First-principles data

Calculations on Na2CsNbO4 (I-42m) (-1% (001) biaxial strain) with PBEsol yield a lowest ω_opt(Γ) (< 0 if imaginary) of 93.16 cm^-1, an ε∞ (isotropic average) of 3.025, a zero-frequency electronic refractive index (directional average) of 1.739 and a Δn (ne − no) of 0.011.
With r²SCAN, we obtain for Sc3RhZn2 (P4/mmm) a near-Fermi-level density of states (DOS, window half-width ≈ 0.2 eV) of 0.656 states/eV per atom.
Calculations on Pd3Al (Pm-3m) with MACE-MPA-0 (machine-learned potential) yield an average volume per atom of 15.0 Å³ per atom.
Calculations on Ti2Cu3 (C2/m) (fixed Ti2Pd3 cell) with HSE06 (remark: doubtful: it relaxed to a cell whose proportions differ from the given one's by over 8%) yield a calculated electronic band gap of 0.00 eV.
Calculations on LiSbAs2 (I-42d) with MACE-MPA-0 (machine-learned potential) yield a formation energy of -0.10 eV per atom.
Calculations on RuCoPbO6 (P312) (under 8 GPa) with PBEsol+DMFT yield a highest long-lived on-site d-electron moment in the paramagnetic (PM) phase of 2.292 Bohr magnetons and a largest instantaneous d-electron local moment of 2.628 Bohr magnetons.
With PBEsol, we obtain for PtNiGeSi (Pmm2) (under 2.5 GPa) a calculated electronic band gap of 0.00 eV.
Calculations on SrPdMnGe2 (F222) with r²SCAN yield an average volume per atom of 19.9 Å³ per atom.
Calculations on Ti3Ru (P4/mmm) with HSE06 yield a near-Fermi-level density of states (DOS, window half-width ≈ 0.2 eV) of 0.819 states/eV per atom and an average vF of 3.556 10⁵ m/s.
With r²SCAN, we obtain for TiAuZn2 (F-43m) a volumetric mass density of 10.16 g/cm^3, a mean nearest-neighbour distance of 2.711 Å, a lattice parameter a of 6.261 Å and an average of the 8 shortest interatomic distances from the Au site of 2.711 Å.
Calculations on LaPdGaZn (R3m) with PBEsol yield a lowest ω_opt(Γ) (< 0 if imaginary) of 71.63 cm^-1, a phonon-limited basal-plane resistivity at 300 K of 46.13 μΩ·cm, a c-axis electron-phonon resistivity at 300 K of 107.7 μΩ·cm, a λ of 1.057 and an electronic mean free path ℓ at 300 K of 2.336 nm.
With PET-OMAD-S (machine-learned potential), we obtain for LaY2NC2 (P-3m1) (+2% (0001) biaxial strain) an energy difference ΔE with respect to the unstrained lattice of 10.71 meV atom⁻¹ and an average in-plane normal stress (+ tensile, − compressive) of 4.885 GPa.